Simulation summary

Compound & System & Theory & Remark & Result \\
\hline
m-zirconium(IV) oxide & Ge_Zr-La_Zr, most stable configuration of each charge state & HSE06 hybrid DFT & the pair may not be bound; its two charges lie on unlike sites or axes; not checked against measurements & ε(-1/-3) − E_VBM at ΔV/V = -1.5% (hydrostatic) 4.357 eV; ε(-1/-3) − E_VBM at ΔV/V = +1.5% (hydrostatic) 4.021 eV; CTL (-1/-3) referenced to the valence band edge, -2% in-plane biaxial strain on (001) 4.497 eV; CTL (-1/-3) referenced to the valence band edge, +2% in-plane biaxial strain on (001) 3.898 eV; Fermi level above EV at which the stable charge state changes between -1 and -3, at -1% strain under uniaxial stress along [100] 4.268 eV; Fermi level above EV at which the stable charge state changes between -1 and -3, at +1% strain under uniaxial stress along [100] 4.100 eV \\
bare Al(111) surface & ordered monolayer of the sulfonic acid C4H10O3S (R-SO3H → RSO3* + ½ H2, R = butyl), 4.84 molecules/nm², 1 per cell & BEEF-vdW on rev-vdW-DF2 geometries & not checked against measurements & WF of the uncoated surface 4.32 eV \\
aqueous-phase [Ti(C₅H₇O₂)(H₂O)₄]2+ & octahedral, doublet, ligand bound by 2 carbonyl O; ligand, in any protonation state: acetylacetonate & B3LYP-D4/C-PCM with 12 explicit outer waters & - & mean interatomic distance from Ti to the ligand's carbonyl O 1.996 angstrom; mean Ti–O(H2O) bond length 2.078 angstrom; number of solute–outer water hydrogen bonds with the solute as donor 8; number of hydrogen bonds accepted from outer-sphere water molecules 2 \\
formation of atomic boron and hexafluoroacetylacetonate from BOC(CF₃)(CHC(CF₃)(O)) on Ir(100) (all species adsorbed) & hfac: hexafluoroacetylacetonate & rev-vdW-DF2 & - & B-O bond length in the transition state (breaking bond) 2.02 angstrom; magnitude of the imaginary vibrational wavenumber at the saddle point, slab kept rigid 272 cm-1; q_ads(TS), net Bader charge -0.63 e; ΔE_ZPE‡ for the forward reaction -0.02 eV \\